When N_i in VSi2 in P6_222, #180 (in equilibrium with NH3 and H2 at 1 bar each, compound phases excluded) is calculated with PBEsol on rescaled r²SCAN geometries (remark: not checked against measurements), the log10 of the solubility in N atoms per host atom (100 °C) is -33.2, the log10 of the solubility in N atoms per host atom (400 °C) is -18.0 and the log10 of the solubility in N atoms per host atom (800 °C) is -10.7.
We ran r²SCAN+rVV10 on rescaled r²SCAN geometries on N_i in Au in Fm-3m, #225 (in equilibrium with NH3 and H2 at 1 bar each, compound phases excluded) (remark: the same calculation in r2SCAN missed its lab check on heats of solution) and found that its log10 of the solubility in N atoms per host atom (100 °C) is -58.4, its log10 of the solubility in N atoms per host atom (400 °C) is -31.7 and its log10 of the solubility in N atoms per host atom (800 °C) is -19.1.
We ran PBEsol on rescaled r²SCAN geometries on N_i in Mo3Si in Pm-3n, #223 (at 1 bar N2, assuming no compound formation) (remark: not checked against measurements) and found that its log10 of the solubility in N atoms per host atom (100 °C) is -32.8, its log10 of the solubility in N atoms per host atom (400 °C) is -19.9 and its log10 of the solubility in N atoms per host atom (800 °C) is -13.8.
We ran PBEsol on rescaled r²SCAN geometries on N_i in Ni3Al in Pm-3m, #221 (in equilibrium with NH3 and H2 at 1 bar each, compound phases excluded) (remark: not checked against measurements; run without spin, though r2SCAN would give the crystal moments; beyond the dilute limit, so only a formal value) and found that its log10 of the solubility in N atoms per host atom (400 °C) is -1.6 and its log10 of the solubility in N atoms per host atom (800 °C) is -0.7.
We ran r²SCAN+rVV10 on rescaled r²SCAN geometries on N_i in Ag in Fm-3m, #225 (in equilibrium with NH3 and H2 at 1 bar each, compound phases excluded) (remark: the same calculation in r2SCAN missed its lab check on heats of solution) and found that its log10 of the solubility in N atoms per host atom (100 °C) is -48.6, its log10 of the solubility in N atoms per host atom (400 °C) is -26.2 and its log10 of the solubility in N atoms per host atom (800 °C) is -15.6.
When N bound to a monovacancy in Ta in Im-3m, #229 (vacancies in thermal equilibrium, N2 partial pressure of 1 bar, neglecting compound formation) is calculated with r²SCAN+rVV10 on rescaled r²SCAN geometries (remark: not checked against measurements), the log10 of the solubility in N atoms per host atom (800 °C) is -2.1.